Compound & Space group & Case & Method & Remark & Result \\
\hline
hydroxylated (101) face of α-cristobalite SiO$_2$ with 4.9 OH nm⁻² present as single silanols & - & band of the bend of OH bonded to Si (mixed with the Si-O stretch of OH bonded to Si; motion of the slab's own bonds; one mode per cell) at the reacting site before the step O-H* + HfCp(NMe2)3 → O-Hf(NMe2)3* + CpH, cell area 1.6 nm² & PBEsol & such values missed their lab check in r2SCAN+rVV10 & harmonic normal-mode frequency 991 cm-1 \\
clean 2×1-reconstructed Si(001) surface & - & band of the symmetric Si-C stretch of CH bonded to three Si (mixed with the Si-P stretch of PH2 bonded to Si; one mode per cell) at the reacting site after the step PH3(g) → PH2* + H* (at the two atoms of one dimer (bare Si and bare C)), cell area 2.4 nm² & PBEsol & the product may have lower forms; less sure, as it couples to atoms that were held & harmonic normal-mode frequency 474 cm-1 \\
monoclinic HfO2 & P21/c & C on O's site next to Y on Hf's site, charge +2, at a 3-fold site of O, C1 symmetry, local vibrational mode: the highest of 2, mainly a stretch of O-C & r2SCAN & its lab check passed, but had no case like this & mode frequency (harmonic) 1076 cm-1; harmonic frequency with ¹³C substituted for ¹²C at the defect C atom 1051 cm-1; harmonic vibrational frequency with ¹⁸O substituted for ¹⁶O at an O site 1.37 Å from the defect C atom 1056 cm-1 \\
corundum (Al$_2$O$_3$) & - & Y at the Al position complexed with C at the Al position (Y$_{\mathrm{Al}}$–C$_{\mathrm{Al}}$), charge -1, C1 symmetry, local vibrational mode: the 2nd highest of 2 found about its light atoms & RPBE at r2SCAN's lattice & its lab check passed, but had no case like this; the structure may be metastable in r2SCAN; may lie within the host's longitudinal optical band & mode frequency (harmonic) 891 cm-1 \\
bare Ru(0001) surface & - & band of the C-O stretch of CO bonded to W (the higher in wavenumber of 2 such; one mode per cell) at the reacting site after the step W(CO)5* → W(CO)4* + CO* (earlier: W(CO)6 dissociates at its bond to CO), cell area 1.0 nm² & PBEsol & such values missed their lab check in r2SCAN+rVV10; the product may have lower forms & harmonic normal-mode frequency 2059 cm-1 \\
hydroxylated (0001) face of wurtzite-phase ZnO with bridging OH at an areal density of 5.6 nm⁻² & - & band of the Zn-O stretch of OH bonded to Hf and Zn (mixed with the Zn-O stretch of O bonded to Hf and Zn; one mode per cell) at the reacting site after the step O-H* + HfCl4 → O-HfCl3* + HCl, cell area 1.1 nm² & r2SCAN+rVV10 & such values missed their lab check in r2SCAN+rVV10; the slab has an unscreened polarization field; the product may have lower forms & harmonic normal-mode frequency 436 cm-1; harmonic vibrational frequency upon H-to-D isotopic substitution 424 cm-1 \\
GaN(10$\bar{1}$0) surface with each top-layer Ga capped by one NH$_2$ and each top-layer N by one H & - & band of the Si-N stretch of NH bonded to Ga and Si (mixed with the skeletal bend at Si bonded to three C and N; one mode per cell) at the reacting site after the step N-H* + SiMe3(NMe2) → N-SiMe3* + HNMe2, cell area 1.0 nm² & PBEsol & another conformer than in r2SCAN+rVV10; the product may have lower forms & harmonic normal-mode frequency 880 cm-1 \\
amorphous InGaZnO4 with 6.9 OH per nm² & - & band of the bend of OH bonded to Ga and In (the higher in wavenumber of 2 such; one mode per cell) at the reacting site after the step O-H* + HfCl4 → O-HfCl3* + HCl, 1.2 nm² cell & rev-vdW-DF2 & such values missed their lab check in r2SCAN+rVV10; one small patch, and a learned potential made the glass; the product may have lower forms & harmonic normal-mode frequency 1099 cm-1 \\
bare Mo(110) surface & - & band of the antisymmetric C-H stretch of CH3 bonded to C (mixed with the C-H stretch of CH bonded to two C and two Mo; one mode per cell) at the reacting site after the step Pt(MeCp)Me3 → Pt(MeCp)Me2* + Me*, cell area 1.1 nm² & rev-vdW-DF2 & such values missed their lab check in r2SCAN+rVV10; other bonds also changed, which the equation doesn't show; the product may have lower forms & harmonic normal-mode frequency 2999 cm-1 \\
Ge & - & substitutional N impurity complexed with a substitutional C impurity (N$_{\mathrm{Ge}}$–C$_{\mathrm{Ge}}$), at the measured lattice, charge -3, C1 symmetry, local vibrational mode: the highest of 5, mainly a stretch of C-N & HSE06 & - & harmonic wavenumber for a supercell of 64 lattice sites with single-k-point sampling 1716 cm-1 \\
bare Ir(111) & - & band of the umbrella of CH3 bonded to Al and Ir (one mode per cell) at the reacting site before the step Cl* + AlMe2* → AlMe2Cl (earlier: AlMe2Cl monomer dissociates at its bond to Cl), 1.0 nm² cell & rev-vdW-DF2 & such values missed their lab check in r2SCAN+rVV10 & harmonic normal-mode frequency 1204 cm-1 \\
bare Rh(111) surface & - & band of the wag of CH2 bonded to C and Rh (mixed with the rock of CH3 bonded to C; one mode per cell) at the reacting site after the step ZnEt2 → ZnEt* + Et*, cell area 1.0 nm² & r2SCAN+rVV10 & such values missed their lab check in r2SCAN+rVV10; the product may have lower forms & harmonic normal-mode frequency 1113 cm-1; harmonic vibrational frequency upon H-to-D isotopic substitution 908 cm-1 \\
bare hexagonal La$_2$O$_3$(0001) & - & band of the rock of CH3 bonded to Si (mixed with the antisymmetric Si-C stretch of CH3 bonded to Si; the lower in wavenumber of 2 such; 2 modes per cell) at the reacting site after the step SiMe3(NMe2) → SiMe3* + NMe2*, cell area 1.2 nm² & rev-vdW-DF2 & such values missed their lab check in r2SCAN+rVV10; the product may have lower forms & harmonic freq. (intensity-weighted avg.) 736 cm-1 \\
Si0.5Ge0.5(100), with OH on each dimer's Si and H on its Ge, on alternate sides of the row & - & gain peak (mostly the Ge-H stretch of GeH bonded to Ge and two Si) in the infrared difference spectrum (after less before, reacting groups only, field normal to the surface, 20 cm-1 line width) of the step O-H* + MoO2Cl2 → O-MoO2Cl* + HCl, 1.2 nm² cell & r2SCAN+rVV10 & one random arrangement of the alloy; the product may have lower forms & harmonic normal-mode frequency 2097 cm-1 \\
bixbyite In2O3 & Ia-3 & Si on In's site next to Si on In's site, charge +2, C1 symmetry, local vibrational mode: the highest of 8 found about its light atoms, mainly a stretch of O-Si & r2SCAN & its lab check passed, but had no case like this; further local modes may be missing & mode frequency (harmonic) 857 cm-1; harmonic vibrational frequency ω after ²⁸Si-to-³⁰Si isotopic substitution of the defect's two Si atoms 850 cm-1; harmonic vibrational frequency with ¹⁸O substituted for ¹⁶O at an O site 1.66 Å from the defect Si atom 832 cm-1 \\
β-phase Si$_3$N$_4$ (0001) surface with areal densities of 6.0 NH$_2$/nm² and 6.0 NH/nm² & - & band of the wag of NH2 bonded to N (one mode per cell) at the reacting site after the step N-MoF5* + N2H4 → N-MoF4(NHNH2)* + HF (earlier: MoF6 binds at N-H and loses F as HF; one surface proton had also moved), cell area 1.5 nm² & r2SCAN+rVV10 & such values missed their lab check in r2SCAN+rVV10; the product may have lower forms & harmonic normal-mode frequency 874 cm-1; harmonic vibrational frequency upon H-to-D isotopic substitution 701 cm-1 \\